Computed values

We ran HSE03 on As3O6TlZn [R3] (remark: without LO-TO splitting) and found that its highest Γ-point phonon frequency is 827 cm-1.
When Ag2S3Sb [Imm2] is calculated with optB88-vdW, the V/N is 23.8 A^3/atom.
When ordered In0.8Al0.2P0.6Sb0.4 [Imm2] is calculated with DFT-PBEsol, the enthalpy of formation is -0.15 eV/atom.
We ran DFT (r2SCAN) on Rb4TlF5 [I4] and found that its m_e* is 1.04 m0.
When AlMn3 [Fm-3m] is calculated with SevenNet-l3i5 (machine-learned potential) (remark: not the ground state; without LO-TO splitting), the highest Γ-point phonon frequency is 336 cm-1.
We ran DFT-PBEsol on AsBi4GaIn4 [R3m] and found that its V/N is 34.7 A^3/atom.
When Be2C3 [Pnnm] (+3.6% uniaxial strain along [010], other dimensions held) is calculated with DFT-PBEsol (remark: without LO-TO splitting), the highest Γ-point phonon frequency is 1831 cm-1.
We ran DFT-PBEsol on BiNa7O6 [R3] and found that its Voigt–Reuss–Hill shear modulus is 19.09 GPa, its Young's modulus E in the Hill approximation is 51.74 GPa, its second-order elastic constant C11 is 87.60 GPa, its second-order elastic constant C12 is 62.63 GPa and its second-order elastic constant C13 is 39.93 GPa.